Computed values

According to transition-state theory on ωB97M-V//r2SCAN+rVV10, the ligand transfer O* + GeF4 → O-GeF3* + F*, which hands F to a top Si atom (originally bonded to 4 O) on amorphous SiO2 with 1.4 free OH per nm² (1.45 nm² cell) (remark: not checked against measurements; a higher saddle may lie on the way; one patch of a glass that a learned potential made; the saddle covers only a later part of the step; the site is in a strained three-membered ring; the surface is metastable, as it has a lower form) has a log10 of the rate per empty site in s⁻¹ for gas-phase reactant at 1 Torr crossing the barrier at 150 °C of 0.5, a log10 of the rate per empty site in s⁻¹ for gas-phase reactant at 1 Torr crossing the barrier at 250 °C of 0.5, a log10 of the rate per empty site in s⁻¹ for gas-phase reactant at 1 Torr crossing the barrier at 350 °C of 0.6, a log10 k (k in s⁻¹) at 150 °C, starting from the adsorbed state of 5.7, a log10 k (k in s⁻¹) at 250 °C, starting from the adsorbed state of 6.9 and a log10 k (k in s⁻¹) at 350 °C, starting from the adsorbed state of 7.8.

At the ωB97M-V//ωB97X-D3(BJ) level, the precursor complex in the gas-phase ligand metathesis of BHCl₂ with AlH₃ giving BH₂Cl and AlH₂Cl (singlet state) (remark: not checked against measurements) shows a H_rel (298 K, separated reactants as zero) of -79.2 kJ mol⁻¹.

At the PBEsol ΔSCF on r2SCAN+rVV10 geometries level, a Cl atom (bonded to Si; Cl-Si 2.04 Å; one of 4 alike) of intact adsorbed Si2Cl6 on adsorbate-free Ge(100) with buckled Ge-Ge dimers in a p(2×2) arrangement (adsorption density 0.78 nm⁻²) (remark: not checked against measurements; at best metastable, as a reacted form is lower) shows a Cl 2p3/2 core-level shift (CLS) from the line of Cl bound to Si in gas-phase Si₂Cl₆ of -2.23 eV.

At the HSE06 hybrid DFT level, interstitial O in amorphous In-Ga oxide (In:Ga = 3:1) (at a site where it rests at charge 0 as a peroxide ion, with O bonded to In at 2.09 Å, In at 2.23 Å, and O bonded to In at 2.20 Å, In at 2.22 Å) (remark: a learned potential made the glass; not checked against measurements, and a related check on crystals missed; a single hole may be bound too weakly; one site in one model) shows an effective U of the defect of -0.96 eV.

According to r2SCAN molecular dynamics, one impact of a neutral 50 eV Ar atom on fluorinated monoclinic HfO₂(1̄11) surface with 18.3 F atoms per nm² (tilted 75° from normal incidence, impact parameter 0.66 Å relative to F 1.8 Å above the top and 1.29 Å relative to F 1.0 Å above the top, 0 K, depth referenced to the highest host atom (negative above)) (remark: one trajectory, not a mean) has an instantaneous penetration depth of the projectile at 99.2 fs of -4.24 Å.

According to transition-state theory with Eckart tunneling on ωB97M-V//ωB97X-D3(BJ), the homogeneous gas-phase protolytic reaction between AlHCl₂ and H₂ producing AlH₂Cl and HCl (remark: this method missed its lab check on rates) has a high-pressure-limit log₁₀(reaction efficiency per collision) at 100 °C of -22.7, a high-pressure-limit log₁₀(reaction efficiency per collision) at 200 °C of -18.5, a high-pressure-limit log₁₀(reaction efficiency per collision) at 300 °C of -15.8 and a high-pressure-limit log₁₀(reaction efficiency per collision) at 400 °C of -13.9.

At the r2SCAN meta-GGA level, Hᵢ-Se(P) in cubic InP in #216 (lowest formation energy configuration for each q) shows an Ω_rel at q = 0 of 10.4 Å3, a rate of change of formation energy with (001) in-plane biaxial tensile strain at charge 0 of -40 meV/%, a minimum ∂E_form/∂ε over orientations, uniaxial tension along [110] with lateral relaxation, charge state 0 of -21 meV/% and a strain derivative of the defect formation energy for uniaxial stress along [110] (tensile strain positive), charge state 0, maximum over defect orientations of -19 meV/%.

According to rev-vdW-DF2//r2SCAN+rVV10, Zr(NMe2)4 adsorbed on fluorinated bixbyite In2O3(111), with 3.4 bridging F per nm² (intact molecule, surface coverage 0.56 nm^-2) (remark: not checked against measurements; a bond of the surface opens) has an adsorption energy, negative when adsorption is favourable of -2.50 eV.

At the DFT (PBEsol) level, interstitial Al diffusion in α-CaF₂ (path: the lowest for long-range travel, charge +1) (remark: a rival form or path lies close; not checked against measurements) shows a lowest eigenvalue of the saddle-point elastic dipole tensor relative to the orientation-averaged ground state (positive for lattice expansion) of -2.9 eV, a ΔP_2 (ΔP_1 ≤ ΔP_2 ≤ ΔP_3), principal values of the saddle-point elastic dipole minus the orientation-averaged ground-state dipole, positive = expansive of -2.1 eV and a maximum eigenvalue of the elastic dipole difference P_saddle − ⟨P_gs⟩, with ⟨ ⟩ the average over orientations (positive = expansive) of 10.5 eV.

At the r2SCAN ΔSCF on r2SCAN+rVV10 geometries level, a Cl atom (bonded to 3 Ta of the surface; one of 4 alike) of reacted MoCl5 (split into Mo (on Ta) and 5 × Cl (on Ta)) on Ta(110) (clean surface) (adsorption density 0.81 nm⁻²) (remark: not checked against measurements; other products may be lower) shows a BE(Cl 2p3/2) + Φ(adsorbate-free surface) − BE(Cl 2p3/2, Cl bonded to H in HCl gas) of -2.91 eV, a Cl 2p3/2 BE shift, initial-state part (adsorbate-free surface WF added, reference: Cl bonded to H in gas-phase HCl) of 1.33 eV and an electronic relaxation part of the work-function-corrected chlorine 2p3/2 XPS shift vs. Cl attached to H in HCl vapour (Φ of the adsorbate-free surface added) of -4.24 eV.

At the RPBE-D3//r2SCAN+rVV10 level, Si(OEt)4 adsorbed on GaN(0001), with NH2 on three in four of the top Ga atoms and NH3 on the rest (intact molecule, surface coverage 0.95 nm^-2) (remark: not checked against measurements; the slab has an unscreened polarization field) shows an adsorption energy, negative when adsorption is favourable of -0.85 eV.

At the rev-vdW-DF2 level, C–H bond scission in C5H6* to give C5H5* and H* on Rh(100) shows a breaking C-H bond distance at the TS of 1.33 Å, a transition-state imaginary-mode wavenumber with immobile slab atoms, sign dropped of 449 cm^-1, a net Bader charge of the adsorbate at the transition state of -0.14 e and a zero-point energy contribution to the forward activation barrier of -0.11 eV.

According to r2SCAN ΔSCF on r2SCAN+rVV10 geometries, a Cl atom (bonded to Mo, and to Zr of the surface; one of 2 alike) of intact adsorbed MoOCl4 on monoclinic ZrO₂(1̄11) hydroxylated to 4.5 bridged OH groups/nm² (adsorption density 0.75 nm⁻²) (remark: its lab check passed, but had no case like this; a bond of the surface opens) has a Cl 2p3/2 binding energy (referenced to the vacuum level of the adsorbate-free surface, calibrated to one measured line) of 203.07 eV.

At the BEEF-vdW on rev-vdW-DF2 geometries level, an ordered monolayer of the carboxylic acid C11H5F17O2 (R-COOH → RCOO* + ½ H2, R = 1H,1H,2H,2H-perfluorodecyl) on bare WC(0001), ending in W (2.73 molecules per nm², 1 per cell) (remark: this kind of calculation missed its lab check; such changes were mostly too negative; a carboxylate has bent over, and binds through its carbon too) shows a ΔΦ of 0.04 eV.

According to CCSD(T)//ωB97X-D3(BJ), the gas-phase dissociative ionization e⁻ + AlCl2(dmp) → AlCl2 + dmp⁺ (rearranged) + 2 e⁻ (dmp: 3-dimethylaminopropyl) (remark: not checked against measurements) has a thermodynamic threshold energy at 0 K of 9.77 eV.

At the HSE06 hybrid DFT level, a Si vacancy near the interface of SiO2 on the polar faces of 4H-SiC (model 4) (6.4 Å into the 4H-SiC from interface 2, the C face, (000-1), of 4H-SiC against SiO2, at a site bonded to 4 C) (remark: one site in one model; the defect moves or rebonds away from this site) shows a net spin polarization N↑ − N↓ in charge state +2 of 0.00 μB and a d_min(C–C) across the vacancy, q = +2 of 1.52 Å.